{"compound": "AlRu", "space_group": "Pm-3m", "system": "atomic H adsorbate on the (110)-oriented surface, surface: vicinal (5 4 -1), unreconstructed, step direction: [1-11], terrace width: 10.9 Å, coverage: 1 H per 10.3 Å of step, site: terrace center, Ru neighbors: 1 (terrace)", "method": "PBEsol", "remark": "not checked against measurements; on a coarse k-mesh; may be a saddle", "E − E(most stable mid-terrace site) [eV]": 0.47}
{"compound": "amorphous Ta2O5 surface at a coverage of 4.7 OH per nm²", "system": "C atom (in C6H18N3Zr; bonded to 3 H and N; one of 6 alike) of the adsorbed product of the step O-H* + Zr(NMe2)4 → O-Zr(NMe2)3* + HNMe2, coverage 0.79 × 10¹⁴ cm⁻²", "method": "r²SCAN ΔSCF on r²SCAN+rVV10 geometries", "remark": "not checked against measurements; one small patch, and a learned potential made the glass; the surface is metastable, as it has a lower form; the product may have lower forms", "C 1s core-level shift (CLS) vs. gas-phase Zr(NMe2)4 C bonded to 3 H and N, mean of 8 alike atoms [eV]": -0.72, "initial-state part of the C 1s shift (relative to C bonded to 3 H and N in gaseous Zr(NMe2)4, a mean over 8 such atoms) [eV]": 0.35, "final-state (screening) component of the C 1s core-level shift relative to C bonded to 3 H and one N neighbour in gaseous tetrakis(dimethylamido)zirconium, averaged over 8 such atoms [eV]": -1.07}
{"compound": "a single Pt adatom on monolayer WS2 under 3% of biaxial tension", "method": "HSE06//r²SCAN+rVV10", "remark": "the same calculation in r2SCAN+rVV10 missed its lab check on barriers", "Ed (hopping, easiest direction) [eV]": 0.611}
{"compound": "prereaction complex for gas-phase formation of Ru(NH2)3F2 and HF from Ru(NH2)2F3 and NH3 by protonolysis", "system": "in the doublet electronic state", "method": "ωB97X-D3(BJ)", "ΔS with respect to the free reactants at 298 K and 1 bar [J/(mol K)]": -136.7, "Hirshfeld partial charge summed over the first reactant's atoms [e]": -0.23, "net spin population (α − β) on the first reactant moiety": 1.00}
{"compound": "otherwise clean (110)-oriented AlAs surface", "system": "reaction In(CH3)2* → InCH3* + CH3* (decomposition of an adsorbed fragment; the group's CH3 moves to a surface Al atom that is three or more bonds from its site, and its In atom bonds to a surface As atom that is two bonds from its site) at two bonded surface atoms (Al-CH3 and As-In(CH3)2), surface cell area 1.36 nm²", "method": "HSE06-D3(BJ)//r²SCAN+rVV10", "remark": "not checked against measurements", "reaction energy, E(products) − E(reactants) [eV]": 0.03, "reaction energy for forming the product at the most favourable site found [eV]": -0.40}
{"compound": "In-Ga-O in the amorphous phase (In:Ga at. ratio 3:1)", "system": "O atom (bonded to 2 In and 1 Ga; 2.50 Å from the defect) at an O vacancy (charge +2; the missing O was bonded to 4 In; nearest metals In at 2.5 Å, In at 2.6 Å, In at 2.7 Å, In at 2.8 Å and Ga at 2.9 Å)", "method": "HSE06 on r²SCAN geometries", "remark": "such values missed their lab check; a learned potential made the glass", "NQCC C_Q for ¹⁷O [MHz]": 4.06}
{"compound": "α-Al2O3", "system": "carbon–vacancy complex (C_Al–v_O), net magnetization 2 μB (q = -1), 1 μB (q = -2)", "method": "r²SCAN", "remark": "the same atoms are lower as another defect; it has rearranged away from the named sites; from an extrapolated curve; such barriers missed their lab check, and real ones can be far lower", "hole capture barrier Eb (classical, CCD, initial charge state q = -2) [eV]": 0.89}
{"compound": "reaction SiH2I2* → SiHI2* + H* on Si-terminated tetragonal MoSi2(112) precovered with 4.0 N(CH3)2 per nm²", "system": "1.24 nm² surface supercell", "method": "optB88-vdW//rev-vdW-DF2", "remark": "not checked against measurements; the surface itself rearranges", "surface reaction energy ΔE, each adsorbate in its own cell [eV]": -0.07}